compound & space group & case & method & remark & result \\
\hline
Ti$_5$VC$_3$N$_3$ & Pm & neutral Ti vacancy defect (next to 1 C and 5 N), 24-atom cell & r²SCAN & - & density of states within about 0.4 eV of the Fermi level 0.276 states/eV per atom \\
Hf4Ti2Al3C3 & C2/c & neutral Al vacancy (site 2 of 2), 24-atom cell & HSE06 & - & density of states within about 0.4 eV of the Fermi level 0.351 states/eV per atom \\
BaGa & I4/mmm & - & optB88-vdW & doubtful: the cells may differ in a second way, such as a distortion that only some of them made, so their differences needn't come from the stated change & density of states within about 0.4 eV of the Fermi level 0.752 states/eV per atom \\
Co$_3$Ge$_4$ & C2/m & - & LDA & - & density of states within about 0.4 eV of the Fermi level 0.829 states/eV per atom \\
MgRh$_2$Ni & I-4m2 & - & r²SCAN & doubtful: the average over energy may be far from the value at the Fermi level itself, and can even change the other way & density of states within about 0.4 eV of the Fermi level 0.991 states/eV per atom \\
Sc$_3$C$_2$ & P-3m1 & neutral Sc vacancy defect (3-fold site), 35-atom cell & r²SCAN & - & density of states within about 0.4 eV of the Fermi level 0.401 states/eV per atom \\
HfNb$_3$WC$_5$ & R3m & Zr dopant on a Hf site, 1 in 4 & r²SCAN+D3(BJ)-ATM+SOC & doubtful: the cells may differ in a second way, such as a distortion that only some of them made, so their differences needn't come from the stated change & density of states within about 0.4 eV of the Fermi level 0.321 states/eV per atom \\
Ni$_{12}$AgSn$_3$ & P4/mmm & - & r²SCAN & - & density of states within about 0.4 eV of the Fermi level 0.839 states/eV per atom; spin polarisation near the Fermi level -38.46 %; largest spin moment on one atom 0.651 μB \\
CaCo$_2$In$_9$ & P6/mmm & Fe dopant on a Co site, 1 in 6 & vdW-DF3-opt2 & - & density of states within about 0.4 eV of the Fermi level 0.408 states/eV per atom \\
La2AgAu3Sn4 & P-4m2 & - & r²SCAN & - & density of states within about 0.4 eV of the Fermi level 0.364 states/eV per atom \\
Y$_5$SiSe$_4$ & I4/m & neutral Se vacancy defect, 30-atom cell & HSE06 & - & density of states within about 0.4 eV of the Fermi level 0.365 states/eV per atom \\
RuNi$_3$Ge$_2$ & Pmc2$_1$ & - & MS-PBEl & - & density of states within about 0.4 eV of the Fermi level 0.640 states/eV per atom \\
InGa$_2$AsSb$_2$ & P3m1 & - & GGA-PBEsol & - & density of states within about 0.4 eV of the Fermi level 0.087 states/eV per atom \\
Ba$_2$CuO$_3$ & Immm & N dopant on an O site (next to 2 Cu), 16.7% N & optB88-vdW & - & density of states within about 0.4 eV of the Fermi level 0.327 states/eV per atom \\
ordered TiW$_{0.5}$Mo$_{0.5}$Se$_4$ & Imm2 & Sb dopant on a Se site (site 3 of 4), 1 in 16 & optB88-vdW & - & density of states within about 0.4 eV of the Fermi level 0.360 states/eV per atom \\
Ni$_7$Li$_3$Cu$_2$ & Pmm2 & - & GGA-PBEsol & - & density of states within about 0.4 eV of the Fermi level 1.012 states/eV per atom; spin polarisation near the Fermi level -32.10 %; largest spin moment on one atom 0.434 μB; energy of mixing from Ni7Cu5 and Ni7Li5 in the Pmm2 structure -22.26 meV/atom \\
CaMg$_2$LaAg$_4$ & R-3m & neutral Ca vacancy defect, 32-atom cell & HSE06 & - & density of states within about 0.4 eV of the Fermi level 0.491 states/eV per atom \\
Ti$_2$TaSb & P4$_2$/mmc & - & rev-vdW-DF2 & - & density of states within about 0.4 eV of the Fermi level 1.292 states/eV per atom \\
Ti3WMo2B4 & Amm2 & neutral Mo vacancy, 30-atom cell & r²SCAN+SOC & - & density of states within about 0.4 eV of the Fermi level 0.435 states/eV per atom \\
TiNi$_4$ & I4/m & - & GGA-PBEsol & - & density of states within about 0.4 eV of the Fermi level 1.240 states/eV per atom; shear modulus (Hill average) 76.61 GPa; Young's modulus (Hill average) 205.3 GPa; elastic constant C11 304.1 GPa; elastic constant C12 153.6 GPa; elastic constant C13 183.8 GPa \\
La$_8$Rh$_3$Co & R-3m & - & SCAN+rVV10 & - & density of states within about 0.4 eV of the Fermi level 0.919 states/eV per atom \\
Z-phase NbCrN & - & - & HSE12s & - & density of states within about 0.4 eV of the Fermi level 0.319 states/eV per atom \\
NbPt$_6$Sn & P4/mmm & neutral Pt on the Nb site, 32-atom cell & rev-vdW-DF2 & - & density of states within about 0.4 eV of the Fermi level 0.573 states/eV per atom \\
YTaN$_2$ & Pnma & - & r²SCAN & - & density of states within about 0.4 eV of the Fermi level 0.192 states/eV per atom \\
Fe$_6$ZrGe$_4$ & R-3m & - & r²SCAN+rVV10 & not the ground state & density of states within about 0.4 eV of the Fermi level 0.476 states/eV per atom; spin polarisation near the Fermi level -35.72 %; largest spin moment on one atom 2.783 μB \\
Ru2Rh3Co5 & P3m1 & - & r²SCAN & - & density of states within about 0.4 eV of the Fermi level 0.978 states/eV per atom; spin polarisation near the Fermi level -24.80 %; largest spin moment on one atom 2.064 μB \\
Co2NiCu5 & Pmm2 & neutral Cu-on-Co antisite (site 2 of 2), 32-atom cell & r²SCAN+rVV10 & - & density of states within about 0.4 eV of the Fermi level 0.615 states/eV per atom; spin polarisation near the Fermi level -33.10 %; net spin moment of the cell 12.65 μB; largest spin moment on one atom 1.904 μB \\
ScHfCu & I4mm & - & GGA-PBEsol & - & density of states within about 0.4 eV of the Fermi level 1.139 states/eV per atom \\
TaSi$_2$ & P3$_2$12 & - & OFR2 & - & density of states within about 0.4 eV of the Fermi level 0.296 states/eV per atom \\
SrIn$_4$Ga$_3$ & P4/mmm & Tl dopant on a Ga site (5-fold site), 1 in 12 & GGA-PBEsol & - & density of states within about 0.4 eV of the Fermi level 0.350 states/eV per atom \\
HfW$_3$N$_2$ & P4mm & neutral W vacancy defect (site 3 of 3), 24-atom cell & BLYP & - & density of states within about 0.4 eV of the Fermi level 0.480 states/eV per atom \\
Pd5SnTe2 & - & neutral Pd-on-Sn antisite in a sheet, 32-atom cell & GGA-PBEsol & - & density of states within about 0.4 eV of the Fermi level 0.552 states/eV per atom \\